DFT results

At the ωB97M-V//r2SCAN+rVV10 level, the reaction [C3H8Si]H* + RuO4 → [C3H8Si]ORuO2(OH)* at a full inhibitor layer of (dimethylamino)trimethylsilane (bound by SiMe3(NMe2) + H* → SiC3H9* + C2H7N; 0.7 per nm²) on methylated amorphous SiO₂ with 2.8 × 10¹⁴ Si-CH₃/cm² and 1.4 × 10¹⁴ OH/cm² (SiOCH model) (surface cell area 1.45 nm²) (remark: not checked against measurements; an unconfirmed saddle; its electronic state is in doubt; one patch of a glass that a learned potential made; the slab may have a lower form) shows a transition-state energy relative to the separated reactants of 0.77 eV and an E_a from the adsorbed state of 1.35 eV.

At the r2SCAN+rVV10 level, the reaction [C2H3O2]* + MoCl5 → Cl* + [C2H3O2]MoCl4* at a full inhibitor layer of acetic acid (bound by AcOH + OH* → C2H3O2* + H2O; 5.6 per nm²) on Cu₂O(100) with 5.6 bridging OH/nm² (model of native copper oxide) (surface cell area 1.43 nm²) (remark: not checked against measurements; its electronic state is in doubt; the top may be a constrained point on the way into the layer) shows a transition-state energy relative to the separated reactants of -0.64 eV.

According to ωB97M-V//r2SCAN+rVV10, the reaction [C5H13O2Si]* + HfCp(NMe2)3 → NMe2* + [C5H13O2Si]Hf(C5H5)(NMe2)2* (HfCp(NMe2)3 = (cyclopentadienyl)tris(dimethylamido)hafnium) at a full inhibitor layer of trimethoxy(propyl)silane (bound by Si(nPr)(OMe)3 + H* → SiC5H13O2* + CH4O; 2.5 per nm²) on amorphous HfO2 with 6.7 OH per nm² (1.19 nm² cell) (remark: not checked against measurements; from a constrained structure, not a true saddle; one patch of a glass that a learned potential made) has a transition-state energy relative to the separated reactants of 1.98 eV and an E_a from the adsorbed state of 2.81 eV.

According to optB88-vdW//r2SCAN+rVV10, the reaction MoO2Cl2 → MoO2Cl* + Cl* on pristine Pt(111) (surface cell area 1.07 nm²) (remark: r2SCAN+rVV10 missed its lab check on barriers; a higher saddle may lie on the way; a lower path may exist; its electronic state is in doubt) has a transition-state energy relative to the separated reactants of -1.11 eV.

According to r2SCAN on r2SCAN+rVV10 geometries, the reaction Si-N + H2O → Si-OH + H-N of one molecule with one Si-N bond in H-containing amorphous SiBCN (8 at.% H, simulated as Si₂₈B₂₄N₅₄C₈H₁₀) (for a single Si–N bond of 1.72 Å chosen as representative, the attacked Si having 3 N and 1 C nearest neighbours and the leaving N having 1 B and 2 Si, at 108° and 117° to the bond) (remark: barely checked against measurements; the glass is a bond-switching model; other bonds change too; this glass's gap and easiest reactions may be those of defects; probably about 0.2 eV too low, to judge by coupled cluster on molecules; the attacked bond doesn't fully break) has a reaction barrier measured from the free molecule and the empty glass of 3.45 eV.

According to HSE06-D3(BJ)//r2SCAN+rVV10, the reaction Ru(tmm)(CO)3 → Ru(tmm)(CO)2* + CO (Ru(tmm)(CO)3 = tricarbonyl(trimethylenemethane)ruthenium) at a full inhibitor layer of ethanol (bound by EtOH + OH* → C2H5O* + H2O; 4.7 per nm²), less one molecule per cell, on a-Ta₂O₅ slab with 4.7 surface OH per nm² (surface cell area 1.27 nm²) (remark: not checked against measurements; a higher saddle may lie on the way; from a constrained structure, not a true saddle; one patch of a glass that a learned potential made; the constraint may raise the top; the slab has a lower form) has a transition-state energy relative to the separated reactants of 2.92 eV, an E_a from the adsorbed state of 3.64 eV and a transition-state energy difference between the inhibited and uninhibited surfaces (inhibited − uninhibited, each at its best site) of 2.28 eV.

At the HSE06-D3(BJ)//r2SCAN+rVV10 level, the reaction Mo(CO)6 → Mo(CO)5* + CO at a full inhibitor layer of acetic acid (bound by AcOH + NH2* → C2H3O2* + NH3; 4.3 per nm²) on amorphous Si3N4 with 4.3 NH2 and 4.3 NH per nm² (1.16 nm² cell) (remark: not checked against measurements; its edge-sharing tetrahedra may be unusually reactive; one patch of a glass that a learned potential made; the slab has a lower form) shows a transition-state energy relative to the separated reactants of 1.33 eV, an E_a from the adsorbed state of 1.97 eV, a transition-state energy difference between the inhibited and uninhibited surfaces (inhibited − uninhibited, each at its best site) of 0.84 eV, a reaction energy to the adsorbed products, relative to the separated reactants of 0.69 eV and a reaction energy from the separated reactants to the separated products of 0.85 eV.

According to rev-vdW-DF2//r2SCAN+rVV10, the reaction [C2H3O2]* + MoCl5 → Cl* + [C2H3O2]MoCl4* at a full inhibitor layer of acetic acid (bound by AcOH + OH* → C2H3O2* + H2O; 4.1 per nm²), less one molecule per cell, on amorphous TiO2 with 4.1 OH per nm² (1.46 nm² cell) (remark: not checked against measurements; an unconfirmed saddle; one patch of a glass that a learned potential made; other bonds change too) has a transition-state energy relative to the separated reactants of -0.04 eV and an E_a from the adsorbed state of 0.99 eV.

According to r2SCAN+rVV10, the reaction Si-H + CH3OH → Si-OCH3 + H2 of one molecule with one Si-H bond in amorphous silicon nitride with 20 at.% incorporated H (SiN:H, simulated as Si₄₄N₆₂H₂₆) (minimum over the sampled bonds of this type) (remark: barely checked against measurements; the glass is a bond-switching model; probably about 0.2 eV too low, to judge by coupled cluster on molecules) has a reaction barrier measured from the free molecule and the empty glass of 0.66 eV.

According to optB88-vdW//r2SCAN+rVV10, the reaction [C2H5O]* + Mo(cht)(CO)3 → [C2H5O]Mo(cht)(CO)2* + CO (Mo(cht)(CO)3 = tricarbonyl(cycloheptatriene)molybdenum) at a full inhibitor layer of ethanol (bound by EtOH + OH* → C2H5O* + H2O; 5.4 per nm²) on a-Al₂O₃ slab with 7.2 surface OH per nm² (surface cell area 1.11 nm²) (remark: not checked against measurements; a spectator ligand has slipped on or left its metal; an unconfirmed saddle; one patch of a glass that a learned potential made; the slab has a lower form) has a transition-state energy relative to the separated reactants of 1.62 eV and an E_a from the adsorbed state of 2.47 eV.

At the rev-vdW-DF2//r2SCAN+rVV10 level, the reaction [C4H10O3P]* + Mo(cht)(CO)3 → [C4H10O3P]Mo(cht)(CO)2* + CO (Mo(cht)(CO)3 = tricarbonyl(cycloheptatriene)molybdenum) at a full inhibitor layer of butylphosphonic acid (bound by BuPO3H2 → PC4H10O3* + ½ H2; 5.9 per nm²) on pristine Mo(110) (surface cell area 1.54 nm²) (remark: not checked against measurements; from a constrained structure, not a true saddle) shows a transition-state energy relative to the separated reactants of 6.87 eV and an E_a from the adsorbed state of 7.30 eV.

According to optB88-vdW//r2SCAN+rVV10, the reaction [C2H3O2]* + Hf(MeCp)2Me(OMe) → Me* + [C2H3O2]Hf(MeCp)2(OMe)* (Hf(MeCp)2Me(OMe) = methoxo(methyl)bis(methylcyclopentadienyl)hafnium) at a full inhibitor layer of acetic acid (bound by AcOH → C2H3O2* + ½ H2; 7.4 per nm²), less one molecule per cell, on pristine W(110) (surface cell area 1.48 nm²) (remark: not checked against measurements; from a constrained structure, not a true saddle) has a transition-state energy relative to the separated reactants of 4.29 eV and an E_a from the adsorbed state of 5.03 eV.

At the r2SCAN on r2SCAN+rVV10 geometries level, the reaction Si-O + HF → Si-F + H-O of one molecule with one Si-O bond in organosilicate glass (SiCOH) with CH2 as a quarter of its bridges (modelled as Si32C16O48H32) (at one 1.62 Å bond picked as typical, with the attacked Si bonded to 4 O, and the leaving O to 2 Si at an angle of 144° to the bond) (remark: barely checked against measurements; the glass is a bond-switching model; probably about 0.2 eV too low, to judge by coupled cluster on molecules) shows a reaction barrier measured from the free molecule and the empty glass of 1.08 eV and an energy barrier relative to the most stable pre-reaction complex at the bond of 1.48 eV.

At the optB88-vdW//r2SCAN+rVV10 level, the reaction SiH2(NEt2)2 → SiH2(NEt2)2* (between the inhibitors; SiH2(NEt2)2 = bis(diethylamino)silane) at a full inhibitor layer of (dimethylamino)trimethylsilane (bound by SiMe3(NMe2) → SiC5H14N* + ½ H2; 1.9 per nm²) on pristine Ru(0001) (surface cell area 1.57 nm²) (remark: not checked against measurements; the inhibitors move aside, over an unknown barrier; the top may be a constrained point on the way into the layer) shows a transition-state energy relative to the separated reactants of -0.30 eV and an E_a from the adsorbed state of 0.40 eV.

According to optB88-vdW//r2SCAN+rVV10, the reaction Hf(NMe2)4 → C8H23HfN4* + H* (by C-H scission; Hf(NMe2)4 = tetrakis(dimethylamido)hafnium) at a full inhibitor layer of benzotriazole (bound by benzotriazole → C6H4N3* + ½ H2; 4.7 per nm²) on pristine Cu(111) (surface cell area 1.48 nm²) (remark: not checked against measurements; a surface atom is drawn up, over an unknown barrier; from a constrained structure, not a true saddle) has a transition-state energy relative to the separated reactants of 2.66 eV and an E_a from the adsorbed state of 3.54 eV.

According to r2SCAN on r2SCAN+rVV10 geometries, the reaction Hf-O + H2 → Hf-H + H-O of one molecule with one Hf-O bond in HfSiO₄ in non-crystalline form (attack at the Hf of one HfO6 unit, on a typical 2.07 Å bond whose leaving O is linked to 1 Si and 2 Hf at 100° and 141° to it) (remark: barely checked against measurements; a learned potential made the glass; probably about 0.2 eV too low, to judge by coupled cluster on molecules; the search is unsure in glasses with a metal; the attacked bond doesn't fully break) has a reaction barrier measured from the free molecule and the empty glass of 2.00 eV and an energy barrier relative to the most stable pre-reaction complex at the bond of 1.71 eV.